DFT results

Q: What does r2SCAN give for the Sr-Pt-Cd compound SrPtCd$_{4}$ (space group P$\bar{6}$m2)?
A: The net transport spin polarization along the majority-spin direction is 0.00 %, the lowest plasma frequency ω$_{p}$ along any direction is 4.74 eV, the maximum directional plasma frequency ω$_{p}$,max is 6.61 eV, the resistivity × mean free path (ρλ) is 13.7 10⁻¹⁶ Ω m², the resistivity–mean free path product along the most favorable axis is 9.8 10⁻¹⁶ Ω m² and the worst-axis ρλ product is 17.1 10⁻¹⁶ Ω m².

Q: What does r2SCAN give for the Ir-Ti-Al compound Ir$_{2}$TiAl (space group I4/mmm)?
A: The net transport spin polarization along the majority-spin direction is 0.00 %, the lowest plasma frequency ω$_{p}$ along any direction is 1.30 eV, the maximum directional plasma frequency ω$_{p}$,max is 8.22 eV, the resistivity × mean free path (ρλ) is 15.9 10⁻¹⁶ Ω m², the resistivity–mean free path product along the most favorable axis is 5.6 10⁻¹⁶ Ω m² and the worst-axis ρλ product is 219.7 10⁻¹⁶ Ω m².

Task: estimate the r2SCAN result for C40 NbSi2 (space group P6222).
Answer: net transport spin polarization along the majority-spin direction 0.00 %, lowest plasma frequency ω$_{p}$ along any direction 3.11 eV, maximum directional plasma frequency ω$_{p}$,max 4.02 eV, resistivity × mean free path (ρλ) 20.2 10⁻¹⁶ Ω m², resistivity–mean free path product along the most favorable axis 19.9 10⁻¹⁶ Ω m² and worst-axis ρλ product 20.4 10⁻¹⁶ Ω m²

Task: estimate the r2SCAN result for ZrTiPt6 (space group P63/mmc).
Answer: net transport spin polarization along the majority-spin direction 0.00 %, lowest plasma frequency ω$_{p}$ along any direction 1.37 eV, maximum directional plasma frequency ω$_{p}$,max 2.42 eV, resistivity × mean free path (ρλ) 75.0 10⁻¹⁶ Ω m², resistivity–mean free path product along the most favorable axis 38.7 10⁻¹⁶ Ω m² and worst-axis ρλ product 141.4 10⁻¹⁶ Ω m²

Q: What does r2SCAN give for Sb3Te2 (space group P-3m1)?
A: The net transport spin polarization along the majority-spin direction is 0.00 %, the lowest plasma frequency ω$_{p}$ along any direction is 0.40 eV, the maximum directional plasma frequency ω$_{p}$,max is 0.66 eV, the resistivity × mean free path (ρλ) is 606.2 10⁻¹⁶ Ω m², the resistivity–mean free path product along the most favorable axis is 483.2 10⁻¹⁶ Ω m² and the root-mean-square Fermi speed ⟨v_F²⟩^(1/2) is 3.72 10⁵ m/s.

Q: What does r2SCAN give for the Mg-Ni-Al compound MgNiAl$_{3}$ (space group P2$_{1}$/m)?
A: The net transport spin polarization along the majority-spin direction is 0.00 %, the lowest plasma frequency ω$_{p}$ along any direction is 4.76 eV, the maximum directional plasma frequency ω$_{p}$,max is 6.62 eV, the resistivity × mean free path (ρλ) is 12.2 10⁻¹⁶ Ω m², the resistivity–mean free path product along the most favorable axis is 9.4 10⁻¹⁶ Ω m² and the worst-axis ρλ product is 16.4 10⁻¹⁶ Ω m².

Q: What does r2SCAN+rVV10 give for ZrHSe (space group P$\bar{6}$m2)?
A: The net transport spin polarization along the majority-spin direction is 0.00 %, the root-mean-square Fermi speed ⟨v_F²⟩^(1/2) is 5.73 10⁵ m/s, the lowest plasma frequency ω$_{p}$ along any direction is 5.58 eV, the resistivity × mean free path (ρλ) is 8.6 10⁻¹⁶ Ω m², the resistivity–mean free path product along the most favorable axis is 8.0 10⁻¹⁶ Ω m² and the worst-axis ρλ product is 8.9 10⁻¹⁶ Ω m².

Q: What does r2SCAN give for the Ru-Rh compound RuRh$_{4}$ (space group R$\bar{3}$m)?
A: The net transport spin polarization along the majority-spin direction is 0.00 %, the lowest plasma frequency ω$_{p}$ along any direction is 6.95 eV, the maximum directional plasma frequency ω$_{p}$,max is 9.12 eV, the resistivity × mean free path (ρλ) is 4.1 10⁻¹⁶ Ω m², the resistivity–mean free path product along the most favorable axis is 3.6 10⁻¹⁶ Ω m² and the worst-axis ρλ product is 6.0 10⁻¹⁶ Ω m².

Task: estimate the r2SCAN result for Hf$_{3}$GaC$_{2}$ (hafnium gallium carbide) (space group P6$_{3}$/mmc).
Answer: net transport spin polarization along the majority-spin direction 0.00 %, lowest plasma frequency ω$_{p}$ along any direction 1.89 eV, maximum directional plasma frequency ω$_{p}$,max 4.59 eV, resistivity × mean free path (ρλ) 21.8 10⁻¹⁶ Ω m², resistivity–mean free path product along the most favorable axis 15.9 10⁻¹⁶ Ω m² and worst-axis ρλ product 83.4 10⁻¹⁶ Ω m²

Q: What does r2SCAN give for Mo$_{3}$Te$_{4}$ (molybdenum telluride) (space group R$\bar{3}$)?
A: The net transport spin polarization along the majority-spin direction is 0.00 %, the lowest plasma frequency ω$_{p}$ along any direction is 0.67 eV, the maximum directional plasma frequency ω$_{p}$,max is 1.09 eV, the resistivity × mean free path (ρλ) is 108.8 10⁻¹⁶ Ω m², the resistivity–mean free path product along the most favorable axis is 91.4 10⁻¹⁶ Ω m² and the worst-axis ρλ product is 176.1 10⁻¹⁶ Ω m².

Task: estimate the r2SCAN result for the Ti-Ta-Mo compound TiTa$_{2}$Mo (space group F$\bar{4}$3m).
Answer: net transport spin polarization along the majority-spin direction 0.00 %, lowest plasma frequency ω$_{p}$ along any direction 7.57 eV, maximum directional plasma frequency ω$_{p}$,max 7.57 eV, resistivity × mean free path (ρλ) 4.6 10⁻¹⁶ Ω m², resistivity–mean free path product along the most favorable axis 4.6 10⁻¹⁶ Ω m² and worst-axis ρλ product 4.6 10⁻¹⁶ Ω m²

Task: estimate the r2SCAN result for Ti$_{3}$GaC$_{2}$ MAX phase.
Answer: net transport spin polarization along the majority-spin direction 0.00 %, lowest plasma frequency ω$_{p}$ along any direction 1.85 eV, maximum directional plasma frequency ω$_{p}$,max 4.21 eV, resistivity × mean free path (ρλ) 18.4 10⁻¹⁶ Ω m², resistivity–mean free path product along the most favorable axis 13.6 10⁻¹⁶ Ω m² and worst-axis ρλ product 62.5 10⁻¹⁶ Ω m²

Q: What does r2SCAN give for the Ti-Pd compound Ti$_{3}$Pd$_{4}$ (space group I4/mmm)?
A: The net transport spin polarization along the majority-spin direction is 0.00 %, the lowest plasma frequency ω$_{p}$ along any direction is 2.47 eV, the maximum directional plasma frequency ω$_{p}$,max is 3.77 eV, the resistivity × mean free path (ρλ) is 13.5 10⁻¹⁶ Ω m², the resistivity–mean free path product along the most favorable axis is 10.8 10⁻¹⁶ Ω m² and the worst-axis ρλ product is 26.2 10⁻¹⁶ Ω m².

Q: What does r2SCAN give for α-Sr$_{2}$VO$_{4}$?
A: The net transport spin polarization along the majority-spin direction is 100 %, the lowest plasma frequency ω$_{p}$ along any direction is 0.39 eV, the maximum directional plasma frequency ω$_{p}$,max is 2.71 eV, the resistivity × mean free path (ρλ) is 32.8 10⁻¹⁶ Ω m², the resistivity–mean free path product along the most favorable axis is 22.2 10⁻¹⁶ Ω m² and the worst-axis ρλ product is 744.9 10⁻¹⁶ Ω m².

Q: What does PBEsol give for CeRu2Si2 (space group I4/mmm)?
A: The net transport spin polarization along the majority-spin direction is 0.00 % and the ħω_p,max − ħω_p,min is 0.53 eV.

Task: estimate the r2SCAN result for Ti$_{4}$AlC$_{3}$ (titanium aluminum carbide) (space group P6$_{3}$/mmc).
Answer: net transport spin polarization along the majority-spin direction 0.00 %, lowest plasma frequency ω$_{p}$ along any direction 1.74 eV, maximum directional plasma frequency ω$_{p}$,max 3.49 eV, resistivity × mean free path (ρλ) 23.8 10⁻¹⁶ Ω m², resistivity–mean free path product along the most favorable axis 18.0 10⁻¹⁶ Ω m² and worst-axis ρλ product 65.8 10⁻¹⁶ Ω m²

Q: What does r2SCAN give for C14 WBe$_{2}$ (space group P6$_{3}$/mmc)?
A: The net transport spin polarization along the majority-spin direction is 0.00 %, the lowest plasma frequency ω$_{p}$ along any direction is 3.03 eV, the maximum directional plasma frequency ω$_{p}$,max is 3.91 eV, the resistivity × mean free path (ρλ) is 17.9 10⁻¹⁶ Ω m², the resistivity–mean free path product along the most favorable axis is 13.2 10⁻¹⁶ Ω m² and the worst-axis ρλ product is 21.8 10⁻¹⁶ Ω m².

Task: estimate the r2SCAN result for ordered SrGa$_{1.5}$Al$_{0.5}$ (space group P$\bar{6}$m2).
Answer: net transport spin polarization along the majority-spin direction 0.00 %, lowest plasma frequency ω$_{p}$ along any direction 2.54 eV, maximum directional plasma frequency ω$_{p}$,max 4.10 eV, resistivity × mean free path (ρλ) 22.2 10⁻¹⁶ Ω m², resistivity–mean free path product along the most favorable axis 18.0 10⁻¹⁶ Ω m² and worst-axis ρλ product 41.9 10⁻¹⁶ Ω m²

Q: What does r2SCAN give for In$_{3}$Se$_{2}$S$_{2}$ (space group R$\bar{3}$m)?
A: The net transport spin polarization along the majority-spin direction is 0.00 %, the lowest plasma frequency ω$_{p}$ along any direction is 0.98 eV, the maximum directional plasma frequency ω$_{p}$,max is 4.01 eV, the resistivity × mean free path (ρλ) is 38.1 10⁻¹⁶ Ω m², the resistivity–mean free path product along the most favorable axis is 26.3 10⁻¹⁶ Ω m² and the worst-axis ρλ product is 362.9 10⁻¹⁶ Ω m².

Q: What does r2SCAN give for Zr4Ni3Rh (space group Pmm2)?
A: The net transport spin polarization along the majority-spin direction is 0.00 %, the lowest plasma frequency ω$_{p}$ along any direction is 3.04 eV, the maximum directional plasma frequency ω$_{p}$,max is 3.53 eV, the resistivity × mean free path (ρλ) is 15.7 10⁻¹⁶ Ω m², the resistivity–mean free path product along the most favorable axis is 13.8 10⁻¹⁶ Ω m² and the worst-axis ρλ product is 18.1 10⁻¹⁶ Ω m².

Task: estimate the r2SCAN result for Sc2Pd3Ga (space group P-3m1).
Answer: net transport spin polarization along the majority-spin direction 0.00 %, lowest plasma frequency ω$_{p}$ along any direction 4.61 eV, maximum directional plasma frequency ω$_{p}$,max 5.01 eV, resistivity × mean free path (ρλ) 11.7 10⁻¹⁶ Ω m², resistivity–mean free path product along the most favorable axis 11.0 10⁻¹⁶ Ω m² and worst-axis ρλ product 12.1 10⁻¹⁶ Ω m²

Q: What does r2SCAN+rVV10 give for LiTiO$_{2}$ (lithium titanium oxide) (space group I4$_{1}$/amd)?
A: The net transport spin polarization along the majority-spin direction is 0.00 %, the root-mean-square Fermi speed ⟨v_F²⟩^(1/2) is 3.25 10⁵ m/s, the lowest plasma frequency ω$_{p}$ along any direction is 1.80 eV, the resistivity × mean free path (ρλ) is 20.9 10⁻¹⁶ Ω m², the resistivity–mean free path product along the most favorable axis is 16.6 10⁻¹⁶ Ω m² and the worst-axis ρλ product is 44.1 10⁻¹⁶ Ω m².

Q: What does r2SCAN give for Ta2Co3Ge (space group P63/mmc)?
A: The net transport spin polarization along the majority-spin direction is 0.00 %, the lowest plasma frequency ω$_{p}$ along any direction is 1.99 eV, the maximum directional plasma frequency ω$_{p}$,max is 2.20 eV, the resistivity × mean free path (ρλ) is 18.8 10⁻¹⁶ Ω m², the resistivity–mean free path product along the most favorable axis is 18.1 10⁻¹⁶ Ω m² and the worst-axis ρλ product is 20.4 10⁻¹⁶ Ω m².

Q: What does r2SCAN give for kravtsovite (PdAg$_{2}$S)?
A: The net transport spin polarization along the majority-spin direction is 0.00 %, the lowest plasma frequency ω$_{p}$ along any direction is 1.20 eV, the maximum directional plasma frequency ω$_{p}$,max is 3.10 eV, the resistivity × mean free path (ρλ) is 61.0 10⁻¹⁶ Ω m², the resistivity–mean free path product along the most favorable axis is 30.8 10⁻¹⁶ Ω m² and the worst-axis ρλ product is 164.1 10⁻¹⁶ Ω m².

Task: estimate the r2SCAN result for ScTiN2 (space group R-3m).
Answer: net transport spin polarization along the majority-spin direction 0.00 %, lowest plasma frequency ω$_{p}$ along any direction 5.59 eV, maximum directional plasma frequency ω$_{p}$,max 5.74 eV, resistivity × mean free path (ρλ) 9.9 10⁻¹⁶ Ω m², resistivity–mean free path product along the most favorable axis 9.9 10⁻¹⁶ Ω m² and worst-axis ρλ product 9.9 10⁻¹⁶ Ω m²

Task: estimate the r2SCAN+rVV10 result for Sc$_{3}$S$_{2}$ (scandium sulfide) (space group R$\bar{3}$m).
Answer: net transport spin polarization along the majority-spin direction 25 %, root-mean-square Fermi speed ⟨v_F²⟩^(1/2) 3.16 10⁵ m/s, lowest plasma frequency ω$_{p}$ along any direction 2.58 eV, resistivity × mean free path (ρλ) 25.8 10⁻¹⁶ Ω m², resistivity–mean free path product along the most favorable axis 24.8 10⁻¹⁶ Ω m² and worst-axis ρλ product 28.2 10⁻¹⁶ Ω m²

Task: estimate the r2SCAN+rVV10 result for the Hf-Ir compound HfIr$_{2}$ (space group I4$_{1}$/amd).
Answer: net transport spin polarization along the majority-spin direction 0.00 %, root-mean-square Fermi speed ⟨v_F²⟩^(1/2) 5.20 10⁵ m/s, lowest plasma frequency ω$_{p}$ along any direction 2.85 eV, resistivity × mean free path (ρλ) 11.4 10⁻¹⁶ Ω m², resistivity–mean free path product along the most favorable axis 8.6 10⁻¹⁶ Ω m² and worst-axis ρλ product 32.3 10⁻¹⁶ Ω m²

Task: estimate the r2SCAN result for the Rh-Zn-Al compound Rh$_{3}$ZnAl$_{2}$ (space group P4/mmm).
Answer: net transport spin polarization along the majority-spin direction 0.00 %, lowest plasma frequency ω$_{p}$ along any direction 4.30 eV, maximum directional plasma frequency ω$_{p}$,max 5.30 eV, resistivity × mean free path (ρλ) 16.8 10⁻¹⁶ Ω m², resistivity–mean free path product along the most favorable axis 14.8 10⁻¹⁶ Ω m² and worst-axis ρλ product 22.9 10⁻¹⁶ Ω m²

Task: estimate the r2SCAN result for Li$_{2}$LaTa$_{2}$O$_{7}$ (lithium lanthanum tantalum oxide) (space group I4/mmm).
Answer: net transport spin polarization along the majority-spin direction 0.00 %, lowest plasma frequency ω$_{p}$ along any direction 0.13 eV, maximum directional plasma frequency ω$_{p}$,max 3.18 eV, resistivity × mean free path (ρλ) 39.5 10⁻¹⁶ Ω m², resistivity–mean free path product along the most favorable axis 26.3 10⁻¹⁶ Ω m² and root-mean-square Fermi speed ⟨v_F²⟩^(1/2) 5.39 10⁵ m/s

Task: estimate the r2SCAN+rVV10 result for IrBi2 (space group P21/c).
Answer: net transport spin polarization along the majority-spin direction 0.00 %, root-mean-square Fermi speed ⟨v_F²⟩^(1/2) 4.04 10⁵ m/s, lowest plasma frequency ω$_{p}$ along any direction 0.72 eV, resistivity × mean free path (ρλ) 163.1 10⁻¹⁶ Ω m², resistivity–mean free path product along the most favorable axis 127.9 10⁻¹⁶ Ω m² and worst-axis ρλ product 363.3 10⁻¹⁶ Ω m²

Q: What does r2SCAN give for TiV$_{3}$C$_{4}$ (titanium vanadium carbide) (space group I4/mmm)?
A: The net transport spin polarization along the majority-spin direction is 0.00 %, the lowest plasma frequency ω$_{p}$ along any direction is 4.24 eV, the maximum directional plasma frequency ω$_{p}$,max is 5.46 eV, the resistivity × mean free path (ρλ) is 8.4 10⁻¹⁶ Ω m², the resistivity–mean free path product along the most favorable axis is 7.6 10⁻¹⁶ Ω m² and the worst-axis ρλ product is 10.7 10⁻¹⁶ Ω m².

Q: What does r2SCAN give for the Sr-Ca-Pd compound Sr$_{2}$CaPd (space group Pnma)?
A: The net transport spin polarization along the majority-spin direction is 0.00 %, the lowest plasma frequency ω$_{p}$ along any direction is 1.81 eV, the maximum directional plasma frequency ω$_{p}$,max is 2.57 eV, the resistivity × mean free path (ρλ) is 34.9 10⁻¹⁶ Ω m², the resistivity–mean free path product along the most favorable axis is 28.8 10⁻¹⁶ Ω m² and the worst-axis ρλ product is 50.2 10⁻¹⁶ Ω m².